Calculated properties

Crystal & Space group & System & Method & Remark & Result \\
\hline
BaYGe4N7 & P63mc & holes & r²SCAN with spin–orbit coupling & - & Seebeck coefficient (1e+18 cm⁻³ doping, 600 K) 770 uV/K; Seebeck coefficient (1e+19 cm⁻³ doping, 600 K) 571 uV/K; Seebeck coefficient (1e+20 cm⁻³ doping, 600 K) 373 uV/K; Seebeck coefficient (1e+21 cm⁻³ doping, 600 K) 174 uV/K \\
Zn$_2$Sn$_2$As$_3$P & #5 & - & r²SCAN with spin–orbit coupling & The undoped crystal's own electrons and holes change the coefficient by 10 μV/K or more up to 10¹⁸ per cm³ at 600 K and up to 10¹⁹ at 900 K, and the second set's often at heavier doping and lower temperature too. Those values hang on the gap, and on giving electrons and holes the same relaxation time. r2SCAN usually makes a gap too narrow. HSE06 gives these bands a gap of 0.95 eV & Seebeck coefficient S of the undoped material in its most conductive direction at 300 K -574 uV/K; Seebeck coefficient S of the undoped material in its most conductive direction at 600 K -290 uV/K; Seebeck coefficient S of the undoped material in its most conductive direction at 900 K -190 uV/K; Seebeck coefficient α without doping (second most conductive axis, T = 300 K) -685 uV/K; Seebeck coefficient α without doping (second most conductive axis, T = 600 K) -326 uV/K; Seebeck coefficient α without doping (second most conductive axis, T = 900 K) -214 uV/K \\